SnCl2 in Fm-3m
functional: LAK
remark: doubtful: it includes the strain energy of another functional's geometry
structural energy difference relative to the Pnma form: 67.97 meV/atom

trigonal Pt<sub>2</sub>TeSe<sub>6</sub> in No. 162
functional: GGA-PBEsol
remark: doubtful: differences from other cells or methods may come from unequal k-meshes, smearings or other settings
elastic tensor component C<sub>44</sub>: 34.76 GPa

TiMoIr2Co4 in Amm2
functional: GGA-PBEsol
volume: 12.2 Å3/atom

hexagonal CrMoNb<sub>2</sub>N<sub>4</sub> in No. 187
functional: HSE
formation enthalpy: -0.56 eV/atom

orthorhombic InPt<sub>4</sub>Fe<sub>3</sub> in No. 47
functional: rMGGAC
remark: doubtful
electronic density of states near the Fermi level (within about 0.2 eV): 0.968 states/eV per atom
spin polarisation near the Fermi level: -12.09 %
highest spin magnetic moment among all atomic sites: 3.350 Bohr magnetons

tetragonal Pd<sub>5</sub>Pt<sub>2</sub>Co in No. 139, spins ferromagnetic
functional: LDA
theoretical E<sub>g</sub>: 0.00 eV

tetragonal FeSc<sub>2</sub>Mg in No. 123
functional: AM05
electronic density of states near the Fermi level (within about 0.2 eV): 0.484 states/eV per atom

trigonal In<sub>4</sub>Au<sub>3</sub>Co in No. 164
functional: LDA
minimum optical phonon frequency ω<sub>min</sub> at the Γ point (imaginary modes negative): 59.56 cm⁻¹

hexagonal Ni<sub>6</sub>ZrGe<sub>6</sub> in No. 191
functional: MACE-MPA-0 (machine-learned potential)
Hill shear modulus: 69.58 GPa
VRH Young's modulus: 180.6 GPa
elastic tensor component C<sub>11</sub>: 234.8 GPa
elastic tensor component C<sub>12</sub>: 101.3 GPa
elastic tensor component C<sub>13</sub>: 86.67 GPa
elastic tensor component C<sub>33</sub>: 333.0 GPa

monoclinic Al<sub>2</sub>IrSr<sub>2</sub> in No. 12, on the lattice of Sr2IrGa2
functional: GAM
electronic density of states near the Fermi level (within about 0.2 eV): 0.663 states/eV per atom

monoclinic CdSr<sub>2</sub>GeN in No. 11, -3% biaxial strain in the (001) plane
functional: GGA-PBEsol
electronic density of states near the Fermi level (within about 0.2 eV): 0.403 states/eV per atom
average in-plane normal stress (+ tensile, − compressive): -3.208 GPa

Pd3In7 in Im-3m, -1.2% uniaxial strain along [001]
functional: r²SCAN
volume: 21.4 Å3/atom

tetragonal Ir<sub>3</sub>Ta in No. 139
functional: r²SCAN
bulk modulus B: 346 GPa

orthorhombic Al<sub>2</sub>Ga<sub>3</sub>Zr<sub>3</sub> in No. 47, +1.5% biaxial strain in the (100) plane, other dimensions held
functional: r²SCAN
average nearest-neighbor distance: 2.857 Å
shortest Ga–neighbor distance in the first coordination shell: 2.796 Å
longest Ga bond length in the first coordination shell: 3.222 Å

hexagonal BeRbP in No. 194
functional: HSE
bulk modulus B: 46 GPa

monoclinic In<sub>2</sub>B<sub>2</sub>PAs<sub>3</sub> in No. 8, +1.5% biaxial strain in the (010) plane
functional: r²SCAN
longest In bond length in the first coordination shell: 2.650 Å
ε<sub>zz</sub> (z normal to the (010) plane): -0.855 %